Simulation summary

am-InGaZnO₄, O atom (bonded to 1 In, 2 Ga and 1 Zn; 3.63 Å from the defect) at interstitial H (charge -1; as a hydroxyl; nearest metals Ga at 2.5 Å, Ga at 2.7 Å, In at 2.8 Å, Ga at 3.2 Å and Zn at 3.2 Å); LAK on r2SCAN geometries (remark: such values missed their lab check; a learned potential made the glass; it may ionize in a larger cell; metals trap two of the electrons, and in HSE06 such forms are almost never as stable as charge +1; includes a lasting rearrangement of the glass); ¹⁷O C_Q: -2.20 MHz
c-In₂O₃, complex formed by the H interstitial and a missing O atom, total magnetic moment 0 μB for q = +3 and 1 μB for q = +2; r²SCAN (remark: one charge is never the lowest (negative U); the pair isn't bound at some charges); total mass-weighted distortion ΔQ (+3/+2): 1.73 amu^½ Å; maximum atomic displacement between charge states +3 and +2: 0.08 Å
loss of one Br atom from adsorbed SiH₂Br to the surface, forming SiH₂* and Br*, on Si-terminated Mo₃Si(110); RPBE//rev-vdW-DF2; reaction barrier measured from the adsorbed reactant: 0.08 eV
SiOCH model surface of methylated a-SiO₂ (2.8 Si-CH₃/nm², 1.4 OH/nm²), reaction O-H* + BCl3 → O-BCl2* + HCl, 1.45 nm² slab cell, gas phase at 10 Pa; transition-state theory on rev-vdW-DF2//r2SCAN+rVV10 (remark: this method missed its lab check on sticking probabilities; one patch of a glass that a learned potential made; the slab may have a lower form); Arrhenius Ea of the reaction from the adsorbed state at 250 °C: 0.39 eV; log10 k_fwd (k_fwd in s⁻¹, adsorbed reactant) at 250 °C: 9.3; log10(k_rev/s⁻¹) at 250 °C: 2.8; log10 γ (γ = reaction probability per collision) at 250 °C: -5.6
oxygen vacancy near the a-HfO₂/a-InGaZnO₄ interface, 0.7 Å deep in the a-HfO₂ layer measured from interface 2, bonded to 2 Hf and 1 Zn; r²SCAN (remark: one site in one model; one charge is only metastable; a lower structure may be missing; the same calculation in HSE06 missed its lab check); Fermi level above the amorphous InGaZnO₄ VBM at which charge states +2 and 0 have equal formation energy: 2.77 eV
In dangling bond (back-bonded to two As and one O) near the HfO₂/In-terminated InAs(001) interface, 0.2 Å beneath interface 1 in InAs, upper cation-terminated (001) InAs–HfO₂ interface; TASK (remark: one site in one model; one charge is only metastable; the same calculation in HSE06 failed its lab check on Si and SiC); defect transition level (+1/0) above EV of InAs: 0.84 eV; defect transition level (+1/-1) above EV of InAs: 0.94 eV; defect transition level (0/-1) above EV of InAs: 1.03 eV
decomposition of surface-bound HCN to surface-bound CN and hydrogen adatom on Ru(10-15); r2SCAN+rVV10//rev-vdW-DF2 (remark: the same calculation in rev-vdW-DF2 missed its lab check); reaction barrier measured from the adsorbed reactant: 0.31 eV; transition-state energy relative to the gas-phase reactant: -2.63 eV
rutile-type TiO₂, (110) film clamped to the lattice of MoO2, space group Imma; LDA (remark: not checked against measurements); strain energy referenced to the fully relaxed, stress-free cell: 165.4 meV per formula unit; avg. in-plane stress (tensile +, compressive −): -7.2 GPa; in-plane misfit strain from the basal lattice constant (tensile positive): 5.77 %; in-plane strain imposed via lattice parameter c (positive = tensile): -5.52 %
gaseous SnF3(NHMe2), name: (dimethylamine)trifluorotin; ωB97M-V//ωB97X-D3(BJ) (remark: not checked against measurements); adiabatic IE: 7.38 eV
interface-adjacent O vacancy for o-Hf₀.₅Zr₀.₅O₂(100) on a-SiO₂, 0.7 Å into the orthorhombic Hf0.5Zr0.5O2 from interface 1, total charge +2, reaction: H in the O vacancy + H on a nearby anion → the vacancy + H2; HSE06 (remark: one path at one site in one model; not checked against measurements); forward activation energy: 1.12 eV; reverse barrier: 0.26 eV; reaction energy: 0.86 eV
clean Au(111), ordered monolayer of the phosphonic acid C8H19O3P (R-PO(OH)2 → RPO3H* + ½ H2, R = octyl), 3.92 molecules/nm², 2 per cell; r2SCAN+rVV10 on rev-vdW-DF2 geometries (remark: this kind of calculation missed its lab check; such changes were mostly too negative; without the herringbone reconstruction); Φ_coated − Φ_uncoated: -0.53 eV
am-Ga₂O₃, Ga atom (bonded to 5 O; to 4 O without the defect; 3.97 Å from the defect) at an O vacancy (charge 0; the missing O was bonded to 3 Ga; nearest metals Ga at 1.4 Å, Ga at 1.5 Å, Ga at 2.3 Å, Ga at 3.2 Å and Ga at 3.6 Å); LAK on r2SCAN geometries (remark: such values missed their lab check; a learned potential made the glass); gallium-71 quadrupolar coupling C_Q: -20.5 MHz